DFT results

Within r2SCAN with spin–orbit coupling, MnRhPt2 (space group P4/mmm) is found to have a μ_orb of Mn (spins ∥ c) of 0.027 μ_B and a local orbital moment on Mn for spin quantisation along the a axis of 0.034 μ_B. YCo6Zn6 (space group Immm) was studied in r2SCAN with spin–orbit coupling, where its μ_orb of Y (spins ∥ c) equals -0.007 μ_B and its local orbital moment on Y for spin quantisation along the a axis equals -0.009 μ_B. Hf4CoNi (space group I422) was studied in r2SCAN with spin–orbit coupling, where its local orbital moment on Co for spin quantisation along the a axis equals 0.038 μ_B. Within r2SCAN with spin–orbit coupling, CoNiPd (space group C2/m) is found to have an orbital moment μL of Pd for spins parallel to [1 0 0.55] of 0.029 μ_B and an orbital moment μL of Pd for spins parallel to [−0.01 0 1] of 0.024 μ_B.